Within r2SCAN+rVV10, InSbTe3 (No. 160) is found to have a layer thickness z_max − z_min from atomic coordinates of 7.10 angstrom, a strain ε of the layer when freed from the bulk of -0.4 %, a bulk interlayer spacing of 10.14 angstrom and a shortest interlayer contact distance d_min of 3.93 angstrom.
Within r2SCAN+rVV10, ClH2O2Yb (No. 11) is found to have a layer thickness z_max − z_min from atomic coordinates of 5.27 angstrom, a bulk interlayer spacing of 6.30 angstrom and a shortest interlayer contact distance d_min of 2.46 angstrom.
Cl6CrSc (No. 5) was studied in r2SCAN+U+rVV10, where its layer thickness z_max − z_min from atomic coordinates equals 2.75 angstrom, its bulk interlayer spacing equals 5.83 angstrom and its shortest interlayer contact distance d_min equals 3.61 angstrom.
Within r2SCAN+rVV10, O13Sc2Se5 (No. 2) is found to have a layer thickness z_max − z_min from atomic coordinates of 10.27 angstrom, a bulk interlayer spacing of 10.24 angstrom and a shortest interlayer contact distance d_min of 2.84 angstrom.
Within r2SCAN+rVV10, Bi10Ca2O17 (No. 1) is found to have a layer thickness z_max − z_min from atomic coordinates of 7.07 angstrom, a bulk interlayer spacing of 9.47 angstrom and a shortest interlayer contact distance d_min of 3.09 angstrom.
Within r2SCAN+rVV10, GeS3SeZr (No. 36) is found to have a layer thickness z_max − z_min from atomic coordinates of 6.56 angstrom, a bulk interlayer spacing of 7.16 angstrom and a shortest interlayer contact distance d_min of 3.60 angstrom.
Within r2SCAN+rVV10, Br2Cu2O4Sr3 (No. 139) is found to have a layer thickness z_max − z_min from atomic coordinates of 9.66 angstrom, a strain ε of the layer when freed from the bulk of -0.3 %, a bulk interlayer spacing of 12.11 angstrom and a shortest interlayer contact distance d_min of 3.78 angstrom.
MnRuSe2 (No. 115) was studied in r2SCAN+rVV10, where its layer thickness z_max − z_min from atomic coordinates equals 3.08 angstrom, its strain ε of the layer when freed from the bulk equals 0.0 %, its bulk interlayer spacing equals 5.62 angstrom and its shortest interlayer contact distance d_min equals 3.71 angstrom.
Within r2SCAN+rVV10, TaRuS4 (Amm2) is found to have a layer thickness z_max − z_min from atomic coordinates of 3.13 angstrom, a bulk interlayer spacing of 6.13 angstrom and a shortest interlayer contact distance d_min of 3.51 angstrom.
C14H10CdN6S2 (No. 2) was studied in r2SCAN+rVV10, where its layer thickness z_max − z_min from atomic coordinates equals 7.10 angstrom, its bulk interlayer spacing equals 6.75 angstrom and its shortest interlayer contact distance d_min equals 2.29 angstrom.
Within r2SCAN+rVV10, zinc metaarsenite (No. 14) is found to have a layer thickness z_max − z_min from atomic coordinates of 5.74 angstrom, a bulk interlayer spacing of 8.73 angstrom and a shortest interlayer contact distance d_min of 3.16 angstrom.
Within r2SCAN+rVV10, TaS5 (P21/m) is found to have a layer thickness z_max − z_min from atomic coordinates of 4.19 angstrom, a bulk interlayer spacing of 6.27 angstrom and a shortest interlayer contact distance d_min of 3.57 angstrom.